According to HSEsol, Pt2AuCu (space group P63/mmc) has a density of states within about 0.2 eV of the Fermi energy of 0.353 states/eV per atom. At the r²SCAN level, a (110)-oriented surface of Sc$_8$AgGa$_2$ (space group C2/m, No. 12) (4.4 Å film) shows a density of states within about 0.2 eV of the Fermi energy of 1.408 states/eV per atom. At the MS-B86bl level, a (11-20)-oriented surface of NbAuAl (space group P-6m2, No. 187) (8.7 Å film) shows a density of states within about 0.2 eV of the Fermi energy of 0.508 states/eV per atom. According to optB88-vdW, Sc5Sb4S (space group I4/mmm) has a density of states within about 0.2 eV of the Fermi energy of 0.287 states/eV per atom. At the HISS level, the (110) surface of Hf2NbGa (space group P4/mmm) (7.3 Å film) shows a density of states within about 0.2 eV of the Fermi energy of 0.740 states/eV per atom. According to MS-B86bl, a (110)-oriented surface of LaYNi$_2$Ge$_4$ (space group Amm2, No. 38) (7.4 Å film) has a density of states within about 0.2 eV of the Fermi energy of 0.573 states/eV per atom. According to DFT-LDA, TaNb2Al (space group P4/mmm) has a density of states within about 0.2 eV of the Fermi energy of 0.667 states/eV per atom. According to GGA-PBEsol, the (10-10) surface of AuIn2Sn2Sb (space group R-3m) (9.2 Å film) has a density of states within about 0.2 eV of the Fermi energy of 0.396 states/eV per atom.